Computed values

r2SCAN+rVV10 gives t-ZrO2:Ge (P42/nmc, Ge/total cations = 12.5%, dopants grouped on neighboring cation sites) (relaxed lattice, Zr28Ge4O64 simulation cell) an effective coordination number (ECN) of Ge of 4.7, an average bond length of Ge of 1.845 Å, an effective coordination number (ECN) of Zr of 6.5, an average bond length of Zr of 2.141 Å, an effective coordination number (ECN) of O of 2.9 and an average bond length of O of 2.081 Å.
r2SCAN+rVV10 gives Ge-doped tetragonal Hf0.5Zr0.5O2 (P42/nmc) with 6.25% of the cation sites substituted (polar-phase (111) in-plane lattice, ε∥ = -2%, this phase in its lowest-energy epitaxial orientation, single quasirandom Hf15Zr15Ge2O64 supercell) (remark: the tetragonal cell is distorted, and is tetragonal only on average) an effective coordination number (ECN) of Ge of 4.0, an average bond length of Ge of 1.785 Å, an effective coordination number (ECN) of Hf of 6.4, an average bond length of Hf of 2.119 Å, an effective coordination number (ECN) of Zr of 6.6 and an average bond length of Zr of 2.141 Å.
r2SCAN+rVV10 gives Ge-substituted ZrO2 (monoclinic, P21/c) with a Ge cation fraction of 6.25% (polar-phase (111) in-plane lattice, ε∥ = 0%, this phase in its lowest-energy epitaxial orientation, single quasirandom Zr30Ge2O64 supercell) (remark: the monoclinic phase is strongly distorted) an effective coordination number (ECN) of Ge of 5.2, an average bond length of Ge of 1.905 Å, an effective coordination number (ECN) of Zr of 6.1, an average bond length of Zr of 2.125 Å, an effective coordination number (ECN) of O of 3.0 and an average bond length of O of 2.107 Å.
r2SCAN+rVV10 predicts that Ge-substituted Hf0.25Zr0.75O2 (monoclinic, P21/c) with a Ge cation fraction of 6.25% (fully relaxed, single Zr23Hf7Ge2O64 SQS) has an effective coordination number (ECN) of Ge of 5.6, an average bond length of Ge of 1.922 Å, an effective coordination number (ECN) of Zr of 6.5, an average bond length of Zr of 2.130 Å, an effective coordination number (ECN) of Hf of 6.6 and an average bond length of Hf of 2.124 Å.
r2SCAN+rVV10 gives non-polar orthorhombic (Pbcn) HfO2 with Ge on 18.8% of the cation sites (stress-free, one quasi-random Hf26Ge6O64 cell) an effective coordination number (ECN) of Ge of 5.8, an average bond length of Ge of 1.921 Å, an effective coordination number (ECN) of Hf of 5.8, an average bond length of Hf of 2.074 Å, an effective coordination number (ECN) of O of 2.8 and an average bond length of O of 2.035 Å.
r2SCAN+rVV10 gives a rutile cell of 8 TiO2 formula units in which germanium replaces 1 of the titanium atoms (space group C2/m, zero stress) (remark: not checked against measurements) an ECN of Ge of 6, a Δr_max(Ge) from the ideal site of 0.00 Å and a Δr_max(O) from the ideal site of 0.06 Å.
r2SCAN+rVV10 gives a (001) superlattice of rutile TiO2 and GeO2 (7 and 1 cation planes in turn, stress-free, space group C2/m) (remark: not checked against measurements) an ECN of Ge of 6, a Δr_max(Ge) from the ideal site of 0.00 Å and a Δr_max(O) from the ideal site of 0.06 Å.
r2SCAN+rVV10 gives a (100)-oriented TiO2/GeO2 superlattice in the rutile structure (period: 1 + 3 cation planes, stress: zero, space group: P2/m) (remark: not checked against measurements) an ECN of Ge of 6, a Δr_max(Ge) from the ideal site of 0.05 Å and a Δr_max(O) from the ideal site of 0.06 Å.
r2SCAN+rVV10 gives P42/nmc Hf0.5Zr0.5O2 containing 6.25 cation% Gd, 3.12 cation% Ge and compensating vacancies on 1.56% of O sites (fully relaxed, single Zr15Hf14Gd2GeO63 SQS) an effective coordination number (ECN) of Ge of 4.0, an average bond length of Ge of 1.786 Å, an effective coordination number (ECN) of O of 3.3 and an average bond length of O of 2.133 Å.
r2SCAN+rVV10 gives Ge,Ti-codoped polar orthorhombic Hf0.5Zr0.5O2 (Pca2₁) with 6.25% Ge and 6.25% Ti on the cation sites (fully relaxed, single Hf14Zr14Ge2Ti2O64 SQS) an effective coordination number (ECN) of Ge of 5.7, an average bond length of Ge of 1.921 Å, an effective coordination number (ECN) of Hf of 6.5, an average bond length of Hf of 2.118 Å, an effective coordination number (ECN) of Zr of 6.5 and an average bond length of Zr of 2.133 Å.
r2SCAN+rVV10 gives P21/c-phase Hf0.5Zr0.5O2 with 6.25% of cation sites La, 3.12% of cation sites Ge and 1.56% of O sites vacant to compensate charge (fully relaxed, single Zr15Hf14La2GeO63 SQS) an effective coordination number (ECN) of Ge of 5.8, an average bond length of Ge of 1.934 Å, an effective coordination number (ECN) of O of 3.3 and an average bond length of O of 2.129 Å.
r2SCAN+rVV10 predicts that antipolar orthorhombic (Pbca) ZrO2 doped with 3.12 cat.% Ge (fully relaxed, single Zr31GeO64 SQS) has an effective coordination number (ECN) of Ge of 5.8, an average bond length of Ge of 1.956 Å, an effective coordination number (ECN) of Zr of 6.8, an average bond length of Zr of 2.148 Å, an effective coordination number (ECN) of O of 3.4 and an average bond length of O of 2.138 Å.